Calculated properties

Within r2SCAN, Cu7Zn3 (C2/m, no. 12) is found to have an imaginary part of the interband dielectric function at 3 eV of 8.9 and an imaginary part of the interband dielectric function at 5 eV of 5.9. Ca4Au3Ga (Pmm2) was studied in r2SCAN, where its imaginary part of the interband dielectric function at 3 eV equals 6.5 and its imaginary part of the interband dielectric function at 5 eV equals 4.8. Within r2SCAN, Mg2Ir2Si (C2/c, no. 15) is found to have an imaginary part of the interband dielectric function at 3 eV of 11 and an imaginary part of the interband dielectric function at 5 eV of 7.4. Hf6NbRh5 (Immm, no. 71) was studied in r2SCAN, where its imaginary part of the interband dielectric function at 0.5 eV equals 83, its imaginary part of the interband dielectric function at 0.75 eV equals 54, its imaginary part of the interband dielectric function at 1 eV equals 40, its imaginary part of the interband dielectric function at 1.25 eV equals 34, its imaginary part of the interband dielectric function at 1.5 eV equals 29 and its imaginary part of the interband dielectric function at 2 eV equals 20. Within r2SCAN, SrZrTaIr2 (I-4m2, no. 119) is found to have an imaginary part of the interband dielectric function at 3 eV of 12 and an imaginary part of the interband dielectric function at 5 eV of 11. Within r2SCAN, MgPtGe2 (Cmcm, no. 63) is found to have an imaginary part of the interband dielectric function at 3 eV of 16 and an imaginary part of the interband dielectric function at 5 eV of 9.4. Ba2NiRuGa6 (R-3m) was studied in r2SCAN, where its imaginary part of the interband dielectric function at 0.5 eV equals 57, its imaginary part of the interband dielectric function at 0.75 eV equals 44, its imaginary part of the interband dielectric function at 1 eV equals 36, its imaginary part of the interband dielectric function at 1.25 eV equals 28, its imaginary part of the interband dielectric function at 1.5 eV equals 22 and its imaginary part of the interband dielectric function at 2 eV equals 17. Within r2SCAN, Ba3Pt4In2 (C2/m, no. 12) is found to have an imaginary part of the interband dielectric function at 3 eV of 12 and an imaginary part of the interband dielectric function at 5 eV of 4.8. Within r2SCAN, HfPtGa2 (Cmcm, no. 63) is found to have an imaginary part of the interband dielectric function at 0.5 eV of 26, an imaginary part of the interband dielectric function at 0.75 eV of 18, an imaginary part of the interband dielectric function at 1 eV of 20, an imaginary part of the interband dielectric function at 1.25 eV of 22, an imaginary part of the interband dielectric function at 1.5 eV of 30 and an imaginary part of the interband dielectric function at 2 eV of 21. YScMgAl (F-43m, no. 216) was studied in r2SCAN, where its imaginary part of the interband dielectric function at 0.5 eV equals 1.9, its imaginary part of the interband dielectric function at 0.75 eV equals 36, its imaginary part of the interband dielectric function at 1 eV equals 23, its imaginary part of the interband dielectric function at 1.25 eV equals 26, its imaginary part of the interband dielectric function at 1.5 eV equals 28 and its imaginary part of the interband dielectric function at 2 eV equals 23. Ca2Au (C2/m) was studied in r2SCAN, where its imaginary part of the interband dielectric function at 0.5 eV equals 58, its imaginary part of the interband dielectric function at 0.75 eV equals 51, its imaginary part of the interband dielectric function at 1 eV equals 29, its imaginary part of the interband dielectric function at 1.25 eV equals 18, its imaginary part of the interband dielectric function at 1.5 eV equals 12 and its imaginary part of the interband dielectric function at 2 eV equals 6.1. Within r2SCAN, Mg8GaAl2 (Immm, no. 71) is found to have an imaginary part of the interband dielectric function at 0.5 eV of 77, an imaginary part of the interband dielectric function at 0.75 eV of 36, an imaginary part of the interband dielectric function at 1 eV of 27, an imaginary part of the interband dielectric function at 1.25 eV of 47, an imaginary part of the interband dielectric function at 1.5 eV of 79 and an imaginary part of the interband dielectric function at 2 eV of 34. Within r2SCAN, Mg2PdAu4Zn (P4/mmm, no. 123) is found to have an imaginary part of the interband dielectric function at 0.5 eV of 77, an imaginary part of the interband dielectric function at 0.75 eV of 42, an imaginary part of the interband dielectric function at 1 eV of 20, an imaginary part of the interband dielectric function at 1.25 eV of 14, an imaginary part of the interband dielectric function at 1.5 eV of 11 and an imaginary part of the interband dielectric function at 2 eV of 11. Within r2SCAN, Ca2La2PdPt2 (C2/m) is found to have an imaginary part of the interband dielectric function at 0.5 eV of 56, an imaginary part of the interband dielectric function at 0.75 eV of 42, an imaginary part of the interband dielectric function at 1 eV of 32, an imaginary part of the interband dielectric function at 1.25 eV of 19, an imaginary part of the interband dielectric function at 1.5 eV of 15 and an imaginary part of the interband dielectric function at 2 eV of 10. BaRu4B4 (P42/n, no. 86) was studied in r2SCAN, where its imaginary part of the interband dielectric function at 3 eV equals 17 and its imaginary part of the interband dielectric function at 5 eV equals 9.5. LaAlGe2 (Cmcm, no. 63) was studied in r2SCAN, where its imaginary part of the interband dielectric function at 0.5 eV equals 43, its imaginary part of the interband dielectric function at 0.75 eV equals 31, its imaginary part of the interband dielectric function at 1 eV equals 25, its imaginary part of the interband dielectric function at 1.25 eV equals 26, its imaginary part of the interband dielectric function at 1.5 eV equals 23 and its imaginary part of the interband dielectric function at 2 eV equals 22.